DFT results

compound  space group  functional  formation enthalpy [eV/atom]  expt.
ZrCl4  P2/c  PBE+D3(BJ)  -1.95  formation enthalpy -980.5 kJ/mol (single crystal, 298 K)